{"compound": "Al₂Ga₂Mg₃", "space_group": "Immm", "method": "r2SCAN", "modulus of rigidity [GPa]": 23.1, "elastic modulus (E) [GPa]": 61.4, "Poisson ratio": 0.33, "D_calc [g/cm^3]": 3.40, "bulk modulus B [GPa]": 58.7, "universal anisotropy factor AU": 0.19}
{"compound": "Sn₂Pd₃Ni", "space_group": "Ibam", "method": "r2SCAN", "DOS at the Fermi level [per eV per atom]": 0.21}
{"compound": "Zn₄Hf₃Sc", "space_group": "Pmmm", "method": "r2SCAN", "unscreened Drude plasma frequency ħω_p [eV]": 3.03, "smallest principal value of unscreened ħω_p [eV]": 2.67, "energy of the lowest plasmon mode [eV]": 14.92, "absorptance averaged over the solar spectrum in the opaque limit [%]": 46, "T_vis of a 10 nm film [%]": 19, "width of the hyperbolic region [eV]": 0.00}
{"compound": "MnFeGa12", "space_group": "Pm", "method": "r2SCAN", "D_calc [g/cm^3]": 6.57}
{"compound": "SrMgCuSn2", "space_group": "I-4m2", "method": "r2SCAN", "color coordinate L*": 75, "redness (a*)": -5, "b*": 1, "metric chroma C*ab": 5}
{"compound": "PuScCa₂N₄", "space_group": "P2/m", "method": "HSE06", "theoretical band gap Eg [eV]": 1.68}
{"compound": "Al₅Co₆Mn", "space_group": "Cmmm", "method": "r2SCAN", "plasma energy ħω_p [eV]": 2.92, "Fermi-surface rms average of vF [×10⁵ m/s]": 3.14, "ρ0λ product [×10⁻¹⁶ Ω m²]": 19.0, "smallest principal plasma frequency [eV]": 1.72, "maximum Drude plasma frequency [eV]": 3.88, "electrical resistivity times electron mean free path (ρ·λ) for transport along the best axis [×10⁻¹⁶ Ω m²]": 11.3}
{"compound": "NiV₃Zr₂", "space_group": "P6₃/mmc", "method": "r2SCAN", "N_4d(EF) of Zr in states/(eV·Zr atom)": 0.63, "N_3d(EF) of V in states/(eV·V atom)": 0.83, "N_3d(EF) of Ni in states/(eV·Ni atom)": 0.38}
{"compound": "CuNi₂Sr₂", "space_group": "R3̄m", "method": "r²SCAN+rVV10", "magnitude of the Ni quadrupole coupling constant [MHz]": 18.1, "max. NQR freq. (Ni) [MHz]": 9.05, "electric field gradient Vzz at Cu [×10²¹ V/m²]": 4.27, "EFG asymmetry parameter η at the Cu site": 0.00, "magnitude of the Cu quadrupole coupling constant [MHz]": 22.7, "max. NQR freq. (Cu) [MHz]": 11.4}
{"compound": "Pd₂LaF₁₁", "space_group": "I4/mcm", "method": "r2SCAN", "hole effective mass in the ab plane [m_e]": 3.0, "c-axis hole effective mass [m_e]": 34}
{"compound": "TcNa₅O₆", "space_group": "C2/m", "method": "r2SCAN", "DOS effective mass md* of the conduction band [m_e]": 3.4, "Nc at 300 K [cm⁻³]": 1.6e+20, "energy distance from the lowest conduction band to the next [eV]": 0.16, "hole mass [m_e]": 17, "hole DOS mass mdh [m_e]": 31, "effective density of states for holes at T = 300 K [cm⁻³]": 4.3e+21}
{"compound": "CdRhNpO6", "space_group": "P-31c", "method": "r2SCAN", "splitting between the top valence band and the next same-spin band [eV]": 0.13}
{"compound": "SnAu₂Ca", "space_group": "Fm3̄m", "method": "r2SCAN", "N_3d(EF) of Ca in states/(eV·Ca atom)": 0.34, "N_5d(EF) of Au in states/(eV·Au atom)": 0.079, "N_5s(EF) of Sn in states/(eV·Sn atom)": 0.023, "N_5p(EF) of Sn in states/(eV·Sn atom)": 0.58}
{"compound": "Zn₇CuLa₂", "space_group": "P4̄m2", "method": "r2SCAN", "D_calc [g/cm^3]": 6.97}
{"compound": "SnInRu₂", "space_group": "Fm3̄m", "method": "r2SCAN", "number of 5s electrons per tin atom in filled states": 1.1, "occupied Sn 5s band center relative to the Fermi level [eV]": -8.48, "number of 5p electrons per tin atom in filled states": 2.4, "occupied Sn 5p band center relative to the Fermi level [eV]": -4.16}
{"compound": "RuNiP₄", "space_group": "P2/m", "method": "r2SCAN", "formation energy per atom [eV/atom]": -0.50}